## O vacancy holding one H in amorphous In-Ge oxide (In:Ge = 5:1), no. of sampled sites that can trap electrons: 12, Fermi level position: CBM
DD-PBE0 results
remark: a learned potential made the glass; not checked against measurements
fraction of sites with stable charge state +1: 100 %